formula, symmetry, method, result
Hf2Ni2InBi, I-42d, r2SCAN, energy separation ΔE to the next valence band 0.00 eV
AsF5Zn, No. 15, r2SCAN + spin-orbit coupling, valence-band spin splitting 0.00 meV; spin-splitting parameter α of the valence band 0.00 eV Å; conduction-band spin splitting 0.00 meV; SOC-induced spin-splitting parameter α (conduction band) 0.00 eV Å
Br4K2Sn, No. 18, r2SCAN+rVV10, mean Bader charge on potassium atoms 0.85 e; mean Bader charge on tin atoms 1.20 e; mean Bader charge on bromine atoms -0.72 e
Mg3BN3, P63/mmc, r2SCAN + spin-orbit coupling, valence-band spin splitting 0.00 meV; spin-splitting parameter α of the valence band 0.00 eV Å; conduction-band spin splitting 0.00 meV; SOC-induced spin-splitting parameter α (conduction band) 0.00 eV Å
TlAgGa2Cl8, R-3, r2SCAN+rVV10, unsigned quadrupole coupling constant (QCC) of Ga 1.31 MHz; highest zero-field quadrupole resonance frequency of the Ga nuclei 0.654 MHz
CaPt2Sn4Sr, No. 38, r2SCAN, density of states at the Fermi level 0.29 per eV per atom
AgCuHgI4, No. 16, r2SCAN+rVV10, energy separation ΔE to the next valence band 0.00 eV
Ga2TiV, No. 123, r2SCAN, mean Ti Bader volume 11.8 Å3; mean V Bader volume 12.2 Å3; mean Ga Bader volume 17.7 Å3
BaSr6, No. 2, r2SCAN, C45 2.3 GPa; C46 -2.7 GPa; C56 -0.1 GPa
AgAl2Sc2, No. 127, r2SCAN, shear modulus of elasticity 49.5 GPa; tensile modulus 124 GPa; Poisson's ratio ν 0.25; ρ_calc 4.26 g/cm³; bulk modulus B 83.8 GPa; A^U 0.69
Br4CdGaI, No. 12, r2SCAN+rVV10, mean energy of the filled iodine 5p states measured from the valence band edge -1.43 eV; bromine 4p occupation number per atom 5.4; mean energy of the filled bromine 4p states measured from the valence band edge -1.98 eV
CoCr2Ir, No. 123, r2SCAN, Fermi-level DOS projected onto Cr 3d orbitals (per eV per Cr atom) 0.82; Fermi-level DOS projected onto Co 3d orbitals (per eV per Co atom) 0.97; Fermi-level DOS projected onto Ir 5d orbitals (per eV per Ir atom) 0.68